Simulation summary

When Ga₂TlMg₅ (space group I4/mcm) is calculated with PBEsol, quasi-harmonic to first order, the PBEsol coefficient of linear thermal expansion (CLTE) at room temperature, averaged over the three axes is 23.3 10⁻⁶/K, the mode-averaged Grüneisen parameter at room temperature calculated with the PBEsol functional is 1.57 and the thermal pressure coefficient αK_T at room temperature (PBEsol) is 2.96 MPa/K.
When CsNbO3 (space group Pm-3m) is calculated with DFT-r2SCAN, the optical permittivity ε_opt is 6.70.
When cubic elpasolite LaLiCs₂Br₆ is calculated with r2SCAN+rVV10, the calculated band gap is 4.45 eV.
We ran DFT-r2SCAN on Ho3MgC (space group Pm-3m) (remark: 4f moments left out) and found that its net magnetic moment μ is 0.22 μB/atom.
We ran DFT-HSE06 on Ge₂PoO₆ (space group P3̄1m) and found that its calculated smallest direct gap is 4.16 eV, its density ρ is 7.38 g/cm^3 and its energy above the convex hull of competing phases is -3 meV atom⁻¹.
When MoRa₂Li₂O₆ (space group R3̄m) is calculated with DFT-r2SCAN, the density ρ is 7.12 g/cm^3, the energy above the convex hull of competing phases is -14 meV atom⁻¹ and the cohesive energy per atom is 5.14 eV/atom.
When Bi₂LuO₄Cl (space group P4/mmm) is calculated with r2SCAN, on the structure from HSE06, of the electrons alone, at long wavelengths, the refractive index from the r2SCAN meta-GGA is 2.250 and the Δn (r2SCAN) is 0.134.
In the lab, NbYO4 (C2/c) shows an optical gap of 4.4 eV (luminescence excitation spectrum). When tetragonal NbYO₄ (space group I4₁/a) is calculated with DFT-HSE06, the calculated band gap is 5.57 eV.
When PdRhLu₂ (space group Fm3̄m) is calculated with DFT-r2SCAN, the formation energy per atom is -0.97 eV/atom.
We ran DFT-PBEsol on MgIn2Te (space group I4/mmm) and found that its formation energy per atom is -0.20 eV/atom.
When LaGaTeO6 (space group P312) is calculated with DFT-HSE06, the formation energy per atom is -2.11 eV/atom.
When Al₂Pt₂Ca (space group P4/nmm) is calculated with DFT-r2SCAN, the calculated band gap is 0.00 eV.
When KI₂O₅F (space group P2₁) is calculated with r2SCAN+rVV10, the volume is 18.1 A^3/atom.
We ran r2SCAN, with a core hole on InGeHSe4 (space group P2) (element: Se) and found that its average Se 3d5/2 binding energy (core-hole method) is 53.83 eV and its ΔEB of Se 3d5/2 (max − min over sites) is 2.34 eV.
When SnZrF₆ (space group R3̄) is calculated with DFT-HSE06, the calculated band gap is 5.61 eV.
When PtGe₂ (space group Pa3̄) is calculated with DFT-r2SCAN, the net magnetic moment μ is 0.00 μB/atom.
When As₈O₁₃ (space group R3m) is calculated with r2SCAN+D4, the formation energy per atom is -1.27 eV/atom.
We ran DFT-r2SCAN on CsBiS₂O₈ (space group P3̄) and found that its optical permittivity ε_opt is 2.83.
When MgSiO₄H₂ (space group P2₁/c) is calculated with DFT-HSE06, the calculated smallest direct gap is 7.27 eV.
When Sn₃GaAu₄Sb (space group R3m) (wavelength: 633, thickness: 10) is calculated with DFT-PBEsol, the CIELAB yellow-blue coordinate b* is 3, the chroma C* is 3, the solar-weighted absorptance of a planar surface is 21 %, the visible light transmittance of a film 10 nm thick is 18 %, the bandwidth of hyperbolic dispersion is 0.00 eV and the reflectance difference between polarizations at 633 nm is 1 points.
When Na₂ZrO₆ (space group P31m) is calculated with DFT-r2SCAN, the formation energy per atom is -1.56 eV/atom.
Experimentally, Ta2Bi2SrO9 (Cmc21) has an electronic permittivity of 5.3. When orthorhombic Ta₂Bi₂SrO₉ (space group Cmc2₁) is calculated with HSE06, on the structure from r2SCAN, the optical dielectric constant ε∞ calculated with HSE06 is 4.87.
When LuSeF (space group Cmcm) is calculated with r2SCAN+D4, the volume is 20.3 A^3/atom.
We ran r2SCAN+rVV10 on Nb₃Na₂RbO₉ (space group P6mm) and found that its net magnetic moment μ is 0.00 μB/atom.